compound, space group, case, functional, remark, N↑ − N↓ in the atom's Voronoi cell [electrons]
4H-carborundum, #186, "defect pair of a boron atom occupying a carbon lattice site and a phosphorus atom occupying a carbon lattice site, 4H polytype, charge +1, spin 1/2, on the quasi-cubic site of C and the quasi-cubic site of C, about C1 symmetry, nucleus: P with 4 Si at 2.15 to 2.17 Å, part of the defect, 3.02 Å from the atom with the most spin", DD-PBE0 on HSE06 geometries, -, 0.084
polar orthorhombic hafnium dioxide, #29, "defect pair of a fluorine atom occupying an oxygen lattice site and a fluorine atom occupying an oxygen lattice site, charge -1, spin 1/2, on the O site with 3 Hf at a mean 2.10 Å and the O site with 4 Hf at a mean 2.18 Å, about C1 symmetry, nucleus: F with 3 Hf at 2.19 to 2.35 Å, 1 F at 2.24 Å and 3 O at 2.40 to 2.47 Å, part of the defect, 5.13 Å from the atom with the most spin", PBEsol on HSE06 geometries, this charge is never the stable one; the electron may be partly the host's own, 0.001